DFT results

Task: estimate the DFT-PBEsol result for Ag on Si's site in 3C-SiC (space group F-43m) (neutral, 3 unpaired electrons) (remark: from a small supercell, whose images affect the defect strongly).
Answer: silver–carbon distance for the 4 closest carbon neighbors 2.11 angstrom and radial force constant k_r between Ag and each of its 4 nearest C neighbours 6.6 eV/Å²